Computed values

r2SCAN+rVV10 with HSE06 band edges predicts that Fm-3m BaS(100) on Pnma Cs2S(001) has a valence offset (film less substrate) of -0.347 eV and a conduction offset (film less substrate) of -0.500 eV.
r2SCAN+rVV10 with HSE06 band edges predicts that I4/mmm Pr2O2Te(102) on P-4m2 Ga2AsP(001) [zincblende (100)], fit 2 (remark: 4f levels left out) has a valence offset (film less substrate) of -0.192 eV and a conduction offset (film less substrate) of 0.295 eV.
r2SCAN+rVV10 with HSE06 band edges gives CuGaSe2(101) [I-42d] with a Sr2Ta2O7(010) [Cmcm] overlayer, fit 2 a valence offset (film less substrate) of -2.56 eV and a conduction offset (film less substrate) of 0.436 eV.
r2SCAN+rVV10 with HSE06 band edges predicts that SrTiO3(100) [Pm-3m] with a LaAlO3(100) [Pm-3m] overlayer, fit 2 has a valence offset (film less substrate) of -0.269 eV and a conduction offset (film less substrate) of 1.26 eV. Experimentally, the interface of SrTiO3 with LaAlO3 has a valence band offset of 0.15 eV (LaAlO3's edge is the higher).